Simulation summary

| crystal | functional | remark | energy of reaction with all species adsorbed separately [eV] |
|---|---|---|---|
| surface reaction W(CO)5_ads → W(CO)4_ads + CO_ads over W(110) | r2SCAN+rVV10//rev-vdW-DF2 | this method puts whole depositions too far uphill | -0.22 |
| surface step CHCHO* + O* → CHCO* + OH* on the (211) face of rhodium | rev-vdW-DF2 | not checked against measurements | -0.74 |